First-principles data

EAM (force field) run on FeCoPtNi (space group Pmmm), under biaxial strain of +1.6% in the (001) plane, other dimensions fixed finished: E_strained − E_unstrained = 6.871 meV atom⁻¹, mean biaxial stress (tension positive) = 5.654 GPa
DFT-PBEsol run on Ba₂SrCaTi₄O₁₂ (space group I4/mmm), -2% biaxial strain parallel to (110) finished: E_strained − E_unstrained = 12.17 meV atom⁻¹, mean biaxial stress (tension positive) = -8.054 GPa
MACE-MPA-0 (machine-learned potential) run on Be3ZnO4 (space group Amm2), +0.75% uniaxial strain along [010] finished: E_strained − E_unstrained = 0.327 meV atom⁻¹, uniaxial stress (tension positive) = 1.619 GPa
DFT-PBE run on cubic BaTiO₃ (space group Pm3̄m), -0.8% biaxial strain parallel to (001) finished: E_strained − E_unstrained = 1.846 meV atom⁻¹, mean biaxial stress (tension positive) = -2.599 GPa
DFT-PBEsol run on MgPbZr₂S₆ (space group Pmm2), -0.5% biaxial strain parallel to (100) finished: E_strained − E_unstrained = 0.322 meV atom⁻¹, mean biaxial stress (tension positive) = -0.377 GPa
DFT-r2SCAN run on AlSiGeTaO₈ (space group I4̄m2), +0.5% biaxial strain parallel to (001) finished: E_strained − E_unstrained = 0.608 meV atom⁻¹, mean biaxial stress (tension positive) = 2.278 GPa
DFT-r2SCAN run on Li₂CdSiS₄ (space group I4̄), -3% [001] uniaxial strain, lateral dimensions fixed finished: E_strained − E_unstrained = 3.883 meV atom⁻¹, uniaxial stress (tension positive) = -1.835 GPa
rigid-ion Morse (force field) run on ilmenite-type ZnSnO₃ (space group R3̄), +1% biaxial strain parallel to (0001) finished: E_strained − E_unstrained = 2.414 meV atom⁻¹, mean biaxial stress (tension positive) = 3.402 GPa
DFT-PBEsol run on Pb₃Sn₃S₅Se (space group Cm), under biaxial strain of -4.5% in the (001) plane, other dimensions fixed (remark: doubtful: the cells may differ in a second way, such as a distortion that only some of them made, so their differences needn't come from the stated change) finished: E_strained − E_unstrained = 51.26 meV atom⁻¹
Stillinger-Weber (force field) run on Cd4HgS5 (space group P3m1), -1.6% uniaxial strain along [0001] finished: E_strained − E_unstrained = 2.098 meV atom⁻¹, uniaxial stress (tension positive) = -1.683 GPa
PET-OMat-S (machine-learned potential) run on In3GaP4 (space group R3m), +2% uniaxial strain along [0001], other dimensions held finished: E_strained − E_unstrained = 3.856 meV atom⁻¹, uniaxial stress (tension positive) = 2.428 GPa
GFN1-xTB (tight binding) run on InAl₃P₂As₂ (space group Pmm2), +1.5% biaxial strain parallel to (010) finished: E_strained − E_unstrained = 3.380 meV atom⁻¹, mean biaxial stress (tension positive) = 1.655 GPa
MACE-MPA-0 (machine-learned potential) run on Hf2NbTiO8 (space group P-42m), +1.6% uniaxial strain along [001] finished: E_strained − E_unstrained = 3.109 meV atom⁻¹, uniaxial stress (tension positive) = 5.697 GPa
DFT-PBE run on Cd₆SSe₂Te₃ (space group Cm), -1.5% biaxial strain parallel to (001) finished: E_strained − E_unstrained = 2.530 meV atom⁻¹, mean biaxial stress (tension positive) = -0.843 GPa
PET-OMAD-S (machine-learned potential) run on defect chalcopyrite CdIn₂Se₄ (space group I4̄), +3.6% biaxial strain parallel to (100) finished: E_strained − E_unstrained = 7.727 meV atom⁻¹, mean biaxial stress (tension positive) = 1.151 GPa
Stillinger-Weber (force field) run on Hg2ZnTe3 (space group Imm2), -0.75% uniaxial strain along [100] finished: E_strained − E_unstrained = 0.286 meV atom⁻¹, uniaxial stress (tension positive) = -0.381 GPa
DFT-r2SCAN run on Na₂Be₂O₃ (space group P2₁/c), +1.12% [001]/[010] shear strain finished: E_strained − E_unstrained = 0.311 meV atom⁻¹, shear stress component = 0.997 GPa
PET-OMAD-S (machine-learned potential) run on CdZn₃S₄ (space group P3m1), -1% biaxial strain parallel to (0001) finished: E_strained − E_unstrained = 1.724 meV atom⁻¹, mean biaxial stress (tension positive) = -1.358 GPa
MEAM (force field) run on 2H-SiC (space group P6₃mc), +1.5% [11̄00]/[0001] shear strain finished: E_strained − E_unstrained = 0.757 meV atom⁻¹, shear stress component = 1.554 GPa
CHGNet 0.3.0 (machine-learned potential) run on TaSnSe₄, sheet, uniaxial strain of +3% parallel to the shortest primitive vector, no Poisson relaxation finished: E_strained − E_unstrained = 2.138 meV atom⁻¹, uniaxial stress (tension positive) = 0.545 N/m
DFT (LDA) run on MoSSe, sheet, biaxial in-plane strain ε = +2% finished: E_strained − E_unstrained = 11.63 meV atom⁻¹, average in-plane stress σ2D (+ tensile, − compressive) = 3.042 N/m
MACE-MPA-0 (machine-learned potential) run on Ni (space group Fm-3m), -1% biaxial strain in the (111) plane finished: E_strained − E_unstrained = 3.144 meV atom⁻¹, mean biaxial stress (tension positive) = -4.722 GPa
PET-MAD-S 1.6 (machine-learned potential) run on A7 Sb, +1.5% biaxial strain parallel to (0001) finished: E_strained − E_unstrained = 3.329 meV atom⁻¹, mean biaxial stress (tension positive) = 1.129 GPa
DFT-PBEsol run on TaNbV2O10 (space group Pm), -2.4% biaxial strain in the (100) plane finished: E_strained − E_unstrained = 16.36 meV atom⁻¹, mean biaxial stress (tension positive) = -8.211 GPa